{"compound": "reaction Co(Me-amd)2* + H* → Co(Me-amd)* + HMe-amd* on Co/Si-terminated CoSi(100)", "system": "HMe-amd: N,N'-dimethylacetamidine, Me-amd: N,N'-dimethylacetamidinate", "method": "harmonic transition-state theory on optB88-vdW//rev-vdW-DF2", "remark": "the same calculation in rev-vdW-DF2 missed its lab check on barriers; the barrier may be too low, as DFT didn't follow the whole path; the barrier may be far too high, as the path may not begin at the reactant's lowest pose", "log10 of the forward rate constant in s⁻¹ at 200 °C, per site at unit coverages": -1.1, "log10 of the forward rate constant in s⁻¹ at 300 °C, per site at unit coverages": 1.4, "log10 of the forward rate constant in s⁻¹ at 400 °C, per site at unit coverages": 3.1, "log10 of the site-normalized backward rate constant in s⁻¹ at unit coverages, 300 °C": 6.0}
{"compound": "Ru(0001) with adsorbed Si2H6 and no other surface species or termination layer", "system": "coverage 0.99 per nm², reacted: split into Si2H2 (on Ru) and 4 × H (on Ru), 4 Si-H bonds opened", "method": "RPBE", "shortest bond from adsorbate Si to surface Ru [Å]": 2.35}
{"compound": "W", "space_group": "Im-3m", "system": "interstitial O at the 1/2⟨111⟩ 71° mixed dislocation, Burgers vector 1/2⟨111⟩, line along ⟨111⟩, glide plane (110), one defect per 8.2 Å of line", "method": "RPBE on PBEsol geometries", "remark": "the same calculation in r2SCAN missed its lab check", "dislocation binding energy E_b (E_b > 0 means attraction) [eV]": 2.67}
{"compound": "polar Pca2₁ phase of Hf0.5Zr0.5O2 with 6.25 cat.% Sc and compensating vacancies on 1.56% of O sites", "system": "(001) film, -3% biaxial strain, one Hf15Zr15Sc2O63 SQS, lowest-barrier unconstrained switching path found, 32 f.u.", "method": "r²SCAN", "remark": "not checked against measurements; the path passes a structure below both polar states", "ferroelectric switching energy barrier [meV per formula unit]": 25.9}